DFT results

wurtzite AlN (space group P63mc), Hg on Al's site, charge +1, spin 1, about Cs symmetry, nucleus: Al with 4 N at 1.87 to 1.92 Å, 1.92 Å from the atom with the most spin / PBEsol on HSE06 geometries (remark: the isotropic part lacks core polarization) / isotropic component of the aluminum-27 hyperfine interaction -7.00 MHz / axial part b of the aluminum-27 hyperfine interaction (A∥ = A_iso + 2b) 0.54 MHz